Relaxed structures from a DFT study of Au on Ga's site at the perfect screw dislocation in GaAs (F-43m)

They can include metastable forms and reference structures, such as a clean host or a free molecule. Learned potentials proposed many of the starting structures, and made any amorphous part.

The defect in the dipole's cell (As288AuGa287), relaxed in r2SCAN:
576
Lattice="21.2493 -19.6576 2.0034 20.655 19.6576 -2.0062 0 0 16.0337" pbc="T T T"
Ga 30.108 10.231 -0.962
As 13.847 9.336 -0.754
Ga 13.842 6.884 -0.683
As 27.777 9.467 -0.744
As 25.464 6.185 -0.557
Ga 16.16 10.172 -0.598
Ga 23.126 10.261 -0.561
As 16.162 12.627 -0.56
Ga 25.432 13.559 -0.585
As 18.512 6.121 -0.507
Ga 20.823 6.963 -0.486
As 20.813 9.419 -0.526
As 23.117 12.718 -0.499
Ga 18.469 13.472 -0.468
Ga 18.541 3.669 -0.365
As 18.443 15.926 -0.316
Ga 20.741 16.785 -0.287
Ga 40.714 0.397 0.045
As 20.659 19.234 -0.018
Ga 5.788 0.484 0.115
Ga 29.999 0.535 0.342
Ga 14.123 -2.956 0.378
Ga 27.951 -2.79 0.395
As 5.688 2.924 0.384
Ga 35.972 3.599 0.446
As 33.667 2.72 0.623
Ga 8.004 3.698 0.616
As 11.854 -3.883 0.693
As 8.01 6.165 0.725
As 30.393 -6.974 0.8
Ga 11.812 -6.298 0.775
Ga 31.287 6.948 0.918
As 10.339 9.404 0.966
As 31.292 9.408 0.992
As 9.461 -6.97 1.126
Ga 32.728 -6.267 1.144
Ga 10.33 6.943 1.053
As 28.942 6.247 1.229
Ga 12.674 10.163 1.208
As 32.638 -3.837 1.292
As 12.727 2.785 1.324
Ga 28.952 3.822 1.305
Ga 26.617 10.281 1.302
As 15.02 6.089 1.369
As 17.329 9.375 1.425
As 24.297 9.456 1.427
As 26.617 12.743 1.372
Ga 14.994 13.445 1.431
Ga 7.041 -2.767 1.532
Ga 15.032 3.631 1.515
As 21.992 6.155 1.527
Ga 17.335 6.92 1.474
Ga 24.303 7 1.455
Ga 19.64 10.216 1.479
As 19.629 12.671 1.533
Ga 21.938 13.515 1.53
As 4.74 -3.639 1.592
Ga 34.953 -2.961 1.647
As 26.658 2.911 1.581
As 10.71 -0.568 1.657
As 19.711 2.849 1.677
Ga 22.013 3.7 1.665
As 21.9 15.968 1.69
Ga 12.945 0.369 1.912
Ga 26.594 0.444 1.885
As 17.502 -0.455 2.017
As 34.83 -0.517 1.957
As 24.331 -0.396 1.97
Ga 37.173 0.35 2.04
Ga 2.282 0.442 2.011
Ga 19.794 0.402 1.963
As 6.956 -0.331 2.098
As 20.001 -16.809 2.304
Ga 22.306 -15.952 2.313
As 22.195 -3.692 2.273
Ga 17.57 -2.906 2.267
Ga 24.497 -2.836 2.303
As 22.286 -13.496 2.445
As 19.922 -6.99 2.434
Ga 22.232 -6.144 2.432
As 15.27 -3.754 2.399
As 29.25 -3.533 2.445
As 37.152 2.797 2.404
Ga 4.537 3.739 2.405
Ga 17.622 -12.749 2.496
Ga 24.599 -12.654 2.513
As 17.619 -10.29 2.544
As 24.602 -10.192 2.537
Ga 19.933 -9.447 2.488
Ga 15.28 -6.208 2.537
As 15.307 -13.592 2.6
As 26.928 -6.874 2.574
Ga 10.612 -2.914 2.612
Ga 26.919 -9.339 2.661
Ga 29.263 -6.02 2.716
As 9.176 3.015 2.716
Ga 12.966 -9.48 2.765
As 12.97 -7.03 2.776
Ga 32.475 3.626 2.763
As 32.477 6.094 2.851
Ga 30.027 0.597 2.96
Ga 30.112 10.247 3.047
Ga 9.075 0.61 3.065
As 11.525 6.111 3.126
As 33.935 -7.046 3.183
Ga 8.29 -6.099 3.194
Ga 11.525 3.643 3.223
As 30.127 3.01 3.273
Ga 13.844 6.915 3.331
Ga 27.782 7.008 3.286
As 13.838 9.376 3.262
As 27.784 9.465 3.278
As 8.315 -3.628 3.366
Au 31.571 -2.917 3.361
Ga 16.159 10.187 3.412
Ga 23.123 10.254 3.448
Ga 25.428 13.551 3.416
As 18.506 6.111 3.501
As 25.467 6.19 3.453
Ga 20.818 6.956 3.521
As 20.81 9.412 3.482
As 16.152 12.643 3.452
As 23.115 12.71 3.507
Ga 18.462 13.484 3.545
As 36.235 -3.758 3.59
As 16.218 2.808 3.578
Ga 18.53 3.655 3.645
Ga 25.488 3.736 3.57
Ga 38.533 -2.905 3.704
Ga 3.544 -2.831 3.656
As 23.185 2.889 3.687
As 18.43 15.939 3.701
Ga 20.73 16.792 3.729
As 27.886 -0.315 3.87
As 38.449 -0.455 3.968
As 3.385 -0.392 3.997
As 20.96 -0.424 3.99
Ga 16.263 0.37 3.96
Ga 23.237 0.44 3.961
Ga 40.743 0.403 4.013
As 20.634 19.241 4.006
As 13.935 -0.483 4.064
Ga 33.813 0.3 4.118
Ga 5.653 0.443 4.078
As 23.483 -16.766 4.291
Ga 18.813 -16.01 4.339
As 18.739 -3.729 4.284
Ga 21.039 -2.873 4.25
Ga 18.763 -6.182 4.433
As 25.721 -3.63 4.355
Ga 14.078 -2.928 4.385
Ga 28.041 -2.746 4.374
As 5.711 2.913 4.393
As 18.796 -13.55 4.479
As 25.769 -13.463 4.523
Ga 21.11 -12.7 4.458
As 21.107 -10.242 4.493
Ga 23.423 -9.396 4.524
As 16.454 -7.024 4.526
As 23.42 -6.938 4.458
Ga 25.736 -6.086 4.538
As 31.565 -0.61 4.5
Ga 35.965 3.609 4.473
Ga 16.457 -9.479 4.565
Ga 14.144 -12.768 4.651
Ga 28.083 -12.635 4.688
As 14.146 -10.315 4.718
As 28.09 -10.177 4.688
As 11.744 -3.663 4.679
As 33.655 2.749 4.67
Ga 7.999 3.842 4.673
As 7.991 6.266 4.745
As 30.428 -6.904 4.799
Ga 11.76 -6.148 4.776
Ga 30.415 -9.375 4.904
Ga 31.283 6.936 4.92
As 10.34 9.437 4.967
As 31.289 9.398 4.993
As 9.452 -6.947 5.142
Ga 32.778 -6.208 5.14
Ga 10.335 6.973 5.052
Ga 12.663 10.215 5.227
As 32.946 -3.772 5.288
As 28.962 6.164 5.251
Ga 26.605 10.29 5.306
As 12.72 2.734 5.361
Ga 28.958 3.698 5.373
As 15.015 6.071 5.372
As 17.328 9.373 5.429
As 24.293 9.451 5.437
As 26.6 12.742 5.383
Ga 7.06 -2.808 5.505
Ga 15.029 3.606 5.53
As 21.987 6.156 5.534
Ga 17.331 6.914 5.481
Ga 24.298 6.994 5.465
Ga 19.641 10.215 5.486
As 19.634 12.673 5.537
Ga 14.992 13.449 5.456
Ga 21.944 13.52 5.536
As 4.746 -3.653 5.592
As 26.64 2.93 5.593
Ga 35.188 -2.929 5.658
Ga 9.039 0.559 5.67
As 19.711 2.849 5.681
Ga 22.014 3.703 5.668
As 21.912 15.976 5.693
Ga 19.778 0.399 5.938
Ga 26.738 0.491 5.862
As 17.497 -0.464 5.962
As 35.151 -0.485 5.973
As 6.832 -0.386 6.027
As 24.438 -0.378 5.979
Ga 37.388 0.394 6.041
Ga 12.849 0.328 6.127
Ga 2.275 0.441 6.056
As 20.006 -16.807 6.304
Ga 22.309 -15.957 6.313
As 22.223 -3.681 6.284
Ga 17.561 -2.911 6.26
Ga 24.533 -2.822 6.311
As 22.29 -13.502 6.449
As 19.932 -6.983 6.446
Ga 22.246 -6.136 6.441
As 15.262 -3.763 6.379
As 37.2 2.823 6.406
Ga 4.531 3.733 6.387
Ga 17.623 -12.743 6.508
Ga 24.601 -12.657 6.52
As 24.596 -10.202 6.543
Ga 19.937 -9.44 6.498
Ga 15.277 -6.216 6.531
As 29.255 -3.628 6.536
As 15.307 -13.584 6.621
As 17.623 -10.283 6.556
As 26.914 -6.914 6.582
As 9.169 2.875 6.646
Ga 12.961 -9.484 6.738
Ga 26.915 -9.372 6.664
As 12.96 -7.029 6.722
Ga 29.235 -6.085 6.745
Ga 10.607 -3.015 6.825
Ga 32.429 3.635 6.804
As 32.459 6.102 6.865
As 31.655 -0.554 7.028
As 10.693 -0.589 7.08
As 11.507 6.11 7.122
Ga 30.107 10.233 7.053
As 33.912 -6.976 7.233
Ga 8.268 -6.107 7.215
Ga 31.592 -2.987 7.154
Ga 11.479 3.646 7.194
As 13.841 9.356 7.249
Ga 13.837 6.898 7.324
Ga 27.773 7.021 7.262
As 27.776 9.468 7.27
As 8.27 -3.649 7.407
As 30.12 2.874 7.362
Ga 16.159 10.176 7.419
Ga 25.431 13.559 7.432
As 18.513 6.121 7.51
As 25.465 6.184 7.46
Ga 20.823 6.964 7.531
As 20.813 9.42 7.491
Ga 23.126 10.262 7.456
As 16.159 12.631 7.461
As 23.115 12.719 7.519
As 16.243 2.812 7.592
Ga 25.482 3.73 7.607
Ga 18.468 13.475 7.552
As 36.268 -3.762 7.665
Ga 3.561 -2.824 7.658
As 23.177 2.888 7.692
Ga 18.541 3.669 7.651
As 18.456 15.928 7.722
Ga 20.75 16.786 7.741
Ga 38.55 -2.9 7.752
Ga 33.83 0.341 7.913
Ga 23.225 0.437 7.932
As 38.455 -0.454 8.04
As 3.484 -0.38 8.01
As 20.931 -0.42 7.98
As 27.784 -0.381 7.963
Ga 16.427 0.376 7.962
As 20.663 19.235 8.001
As 14.185 -0.506 8.05
Ga 40.734 0.407 8.056
Ga 5.788 0.484 8.13
Ga 21.031 -2.869 8.248
As 23.474 -16.765 8.302
Ga 18.842 -15.981 8.346
As 18.727 -3.722 8.286
Ga 18.754 -6.177 8.438
As 25.712 -3.652 8.377
Ga 14.121 -2.956 8.393
Ga 28.03 -2.805 8.442
Ga 29.973 0.574 8.384
As 5.688 2.924 8.4
As 18.812 -13.532 8.485
As 25.766 -13.468 8.534
Ga 21.122 -12.692 8.462
As 21.113 -10.238 8.5
Ga 23.426 -9.398 8.533
As 16.442 -7.016 8.534
As 23.418 -6.944 8.469
Ga 25.733 -6.105 8.548
Ga 35.984 3.616 8.466
Ga 16.447 -9.474 8.573
As 33.678 2.747 8.646
Ga 8.003 3.698 8.631
Ga 14.129 -12.751 8.662
Ga 28.074 -12.625 8.733
As 14.126 -10.287 8.725
As 28.08 -10.175 8.715
As 11.852 -3.883 8.708
As 8.009 6.164 8.74
As 30.409 -6.935 8.825
Ga 11.812 -6.298 8.791
Ga 30.412 -9.399 8.927
Ga 31.287 6.954 8.935
As 10.336 9.402 8.981
As 31.293 9.413 9.007
As 9.461 -6.969 9.141
Ga 10.33 6.941 9.067
Ga 32.717 -6.14 9.203
As 28.94 6.259 9.248
Ga 12.668 10.168 9.213
As 32.71 -3.662 9.317
As 12.725 2.784 9.337
Ga 28.95 3.838 9.333
Ga 26.617 10.281 9.318
As 15.018 6.087 9.373
As 17.327 9.375 9.441
As 24.298 9.456 9.444
As 26.618 12.743 9.388
Ga 15.03 3.63 9.525
As 21.992 6.155 9.543
Ga 17.333 6.919 9.488
Ga 24.303 7 9.471
Ga 19.639 10.215 9.496
Ga 14.983 13.445 9.451
Ga 21.936 13.515 9.549
As 4.736 -3.639 9.612
Ga 35.037 -2.925 9.632
Ga 7.037 -2.768 9.55
As 26.661 2.908 9.6
As 19.628 12.671 9.551
As 10.709 -0.568 9.673
As 19.711 2.849 9.692
Ga 22.013 3.699 9.68
As 21.898 15.967 9.719
Ga 12.943 0.369 9.927
Ga 26.599 0.439 9.911
As 17.501 -0.455 10.031
As 34.9 -0.482 9.967
As 24.333 -0.395 9.99
Ga 2.284 0.44 10.029
Ga 19.794 0.402 9.977
Ga 37.223 0.376 10.049
As 6.952 -0.333 10.116
As 20.01 -16.802 10.318
Ga 22.312 -15.95 10.328
As 22.198 -3.692 10.285
Ga 17.57 -2.906 10.278
Ga 24.5 -2.836 10.314
As 19.924 -6.988 10.449
Ga 22.234 -6.144 10.446
As 15.269 -3.753 10.413
As 37.171 2.817 10.42
Ga 4.534 3.731 10.423
As 22.286 -13.496 10.46
Ga 17.628 -12.741 10.513
Ga 24.598 -12.659 10.529
Ga 19.935 -9.443 10.503
As 15.312 -13.579 10.617
As 17.622 -10.284 10.559
As 24.596 -10.201 10.554
As 26.912 -6.901 10.601
Ga 15.281 -6.207 10.552
As 29.268 -3.62 10.592
Ga 10.612 -2.914 10.628
Ga 26.909 -9.357 10.681
As 9.173 3.011 10.733
Ga 12.967 -9.478 10.78
As 12.97 -7.028 10.791
Ga 29.242 -6.09 10.771
Ga 32.475 3.64 10.783
As 32.477 6.105 10.867
Ga 30.011 0.615 10.963
Ga 9.072 0.607 11.082
As 11.522 6.104 11.14
Ga 30.113 10.248 11.064
As 33.925 -7.038 11.197
Ga 8.29 -6.1 11.21
Ga 11.522 3.638 11.238
As 30.126 3.02 11.297
Ga 13.845 6.901 11.338
Ga 27.78 7.013 11.306
As 13.84 9.357 11.261
As 27.784 9.468 11.296
As 8.315 -3.629 11.382
Ga 31.559 -2.914 11.379
Ga 16.154 10.183 11.427
Ga 25.429 13.549 11.433
As 18.504 6.11 11.516
As 25.466 6.191 11.47
Ga 20.816 6.955 11.536
As 20.81 9.411 11.497
Ga 23.123 10.253 11.464
As 16.148 12.64 11.467
As 23.116 12.708 11.524
As 36.22 -3.76 11.615
As 16.216 2.809 11.592
Ga 25.486 3.737 11.585
Ga 18.456 13.481 11.562
Ga 38.52 -2.907 11.735
Ga 3.543 -2.833 11.679
As 23.183 2.89 11.703
Ga 18.528 3.654 11.66
As 18.407 15.935 11.732
Ga 20.714 16.79 11.755
As 27.891 -0.331 11.897
As 38.455 -0.456 11.99
As 3.382 -0.394 12.018
As 20.956 -0.423 12.004
Ga 16.262 0.37 11.974
Ga 23.232 0.441 11.976
Ga 40.746 0.402 12.034
As 20.626 19.238 12.03
As 13.934 -0.483 12.079
Ga 5.649 0.439 12.098
Ga 33.886 0.364 12.11
As 23.481 -16.769 12.308
As 18.733 -3.728 12.297
Ga 21.03 -2.873 12.258
Ga 18.827 -15.997 12.355
Ga 18.762 -6.181 12.448
As 25.683 -3.639 12.38
Ga 14.079 -2.928 12.4
Ga 27.985 -2.771 12.425
As 31.65 -0.578 12.359
As 5.706 2.907 12.412
As 18.802 -13.541 12.495
As 25.761 -13.474 12.54
Ga 21.114 -12.697 12.474
As 21.105 -10.241 12.51
Ga 23.419 -9.4 12.541
As 16.453 -7.022 12.542
As 23.409 -6.943 12.476
Ga 35.982 3.63 12.488
Ga 16.458 -9.477 12.582
Ga 25.723 -6.098 12.558
Ga 14.146 -12.761 12.668
Ga 28.075 -12.655 12.706
As 14.147 -10.31 12.734
As 28.076 -10.203 12.707
As 11.745 -3.663 12.694
As 33.678 2.782 12.682
Ga 7.995 3.831 12.692
As 30.408 -6.971 12.839
Ga 11.761 -6.148 12.792
As 7.985 6.252 12.765
Ga 30.402 -9.426 12.933
Ga 31.282 6.938 12.937
As 10.337 9.403 12.992
As 31.289 9.399 13.011
Ga 10.332 6.948 13.074
As 9.453 -6.946 13.159
Ga 32.761 -6.309 13.191
Ga 12.673 10.144 13.244
As 32.795 -3.896 13.303
As 28.96 6.166 13.27
Ga 26.605 10.29 13.325
As 12.719 2.733 13.378
Ga 28.956 3.7 13.392
As 15.014 6.068 13.387
As 17.327 9.37 13.444
As 26.602 12.742 13.4
Ga 7.063 -2.81 13.523
Ga 15.028 3.604 13.546
Ga 17.329 6.911 13.497
Ga 24.297 6.994 13.481
As 24.293 9.45 13.453
Ga 19.641 10.213 13.501
Ga 14.981 13.434 13.472
As 4.749 -3.655 13.611
Ga 35.06 -2.964 13.633
As 26.637 2.932 13.607
As 21.986 6.156 13.55
As 19.634 12.67 13.551
Ga 21.945 13.518 13.551
Ga 9.039 0.556 13.689
As 19.709 2.849 13.697
Ga 22.011 3.703 13.684
As 21.913 15.974 13.708
Ga 26.731 0.494 13.876
As 17.494 -0.462 13.979
As 35.127 -0.515 13.985
As 6.832 -0.389 14.046
As 24.429 -0.376 13.993
Ga 19.775 0.4 13.954
Ga 12.85 0.328 14.144
Ga 2.269 0.436 14.078
Ga 37.369 0.371 14.058
As 20.006 -16.809 14.322
Ga 22.308 -15.961 14.331
As 22.194 -3.683 14.298
Ga 17.56 -2.91 14.276
Ga 24.49 -2.82 14.322
As 15.262 -3.762 14.396
As 37.192 2.807 14.42
Ga 4.526 3.727 14.406
As 22.285 -13.506 14.467
Ga 17.63 -12.735 14.525
Ga 24.596 -12.665 14.538
Ga 19.937 -9.439 14.516
As 19.926 -6.983 14.464
Ga 15.278 -6.216 14.548
Ga 22.236 -6.138 14.458
As 15.316 -13.57 14.638
As 17.624 -10.279 14.574
As 24.586 -10.211 14.561
As 26.893 -6.933 14.6
As 29.193 -3.656 14.557
Ga 26.904 -9.39 14.681
As 12.96 -7.029 14.739
As 9.17 2.87 14.666
Ga 12.961 -9.483 14.755
Ga 29.211 -6.115 14.763
Ga 10.611 -3.016 14.843
Ga 32.429 3.634 14.822
As 32.459 6.1 14.881
As 31.64 -0.63 14.964
As 10.695 -0.59 15.097
As 11.508 6.102 15.146
As 33.934 -7.074 15.234
Ga 8.27 -6.108 15.232
Ga 31.525 -3.066 15.198
Ga 11.48 3.64 15.215
Ga 27.773 7.021 15.281
As 8.273 -3.651 15.424
As 30.123 2.852 15.369
As 16.242 2.814 15.611
Ga 25.479 3.731 15.621
As 36.167 -3.773 15.663
Ga 3.561 -2.825 15.674
As 23.174 2.889 15.709
Ga 38.48 -2.913 15.768
Ga 33.784 0.304 15.913
Ga 23.22 0.438 15.948
As 3.484 -0.381 16.028
As 20.927 -0.42 15.998
As 27.777 -0.367 15.967
Ga 16.427 0.378 15.98
As 14.186 -0.506 16.068
As 38.425 -0.467 16.066
As 23.469 -16.77 16.322
As 18.72 -3.722 16.306
Ga 21.021 -2.869 16.269
Ga 18.834 -15.992 16.364
As 25.659 -3.657 16.375
As 18.808 -13.54 16.503
Ga 21.118 -12.698 16.48
As 21.108 -10.243 16.519
As 23.407 -6.948 16.486
Ga 18.751 -6.177 16.457
As 25.759 -13.476 16.552
Ga 16.447 -9.475 16.592
Ga 23.421 -9.402 16.551
As 16.44 -7.017 16.553
Ga 25.719 -6.107 16.561
Ga 14.13 -12.752 16.681
As 14.125 -10.288 16.743
As 28.068 -10.192 16.732
Ga 28.066 -12.639 16.751
Ga 30.398 -9.43 16.945
